PET-MAD-S 1.6 (machine-learned potential) run on monoclinic NbRh [P2/m], Pt(Rh) defect (site 2 of 2), 1 in 12 finished: ΔE_sub = -0.52 eV
PBEsol+DMFT run on Ru4FeIr4 [I4/mmm] finished: max. long-lived d moment (PM state) = 0.999 μ_B, largest instantaneous d-shell magnetic moment = 2.094 μ_B, ratio of the quasiparticle effective mass to the band mass = 1.429
HSE12s run on hexagonal ZrRh₆Ge₄ [P-6m2], neutral V(Rh) defect (5-fold site), 33-atom cell finished: N(E) within ~0.4 eV of EF = 0.311 states/eV per atom
HSE12+SOC run on trigonal Ba₂MgF₆(10-10) [P-3m1], 14.9 Å film finished: calculated E_gap = 7.23 eV
optB86b-vdW run on triclinic In₂Ga₅Sb₇ [P1], neutral V(Ga) defect (site 5 of 5), 28-atom cell, from the pure elements (remark: doubtful: it includes the strain energy of another functional's geometry) finished: E_f = 1.72 eV
DFT-PBEsol run on rhombohedral ordered Ba₀.₈Ca₀.₂Te [R-3m] finished: lowest zone-center optical phonon frequency (negative if imaginary) = 35.97 cm^-1
DFT-r2SCAN run on zircon-type scandium vanadate [I4₁/amd], Zn(V) defect, 1 in 6 finished: ΔE_sub = 10.67 eV
DFT-r2SCAN run on Pd2Se3, neutral Pd vacancy in a sheet, 20-atom cell finished: thickness between the outermost atoms = 3.873 Å, mean radial displacement of the defect's first coordination shell (positive outward) = -0.011 Å, maximum host-atom displacement = 0.150 Å
PET-OMat-S (machine-learned potential) run on trigonal PdAu₃In₃Sn₃ [P3m1] finished: lowest zone-center optical phonon frequency (negative if imaginary) = 29.31 cm^-1
TASK run on rhombohedral Zr₃Ti₄N₇ [R-3m], vanadium atom occupying a Zr lattice site (site 2 of 2), 16.7% V finished: N(E) within ~0.4 eV of EF = 0.394 states/eV per atom
DFT-r2SCAN run on orthorhombic CsHg₂GaSe₄ [I222] finished: calculated min. direct gap = 1.736 eV
vdW-DF-C09 run on trigonal NiPt₃O₈ [P-3m1] finished: volume per atom = 10.8 Å^3/atom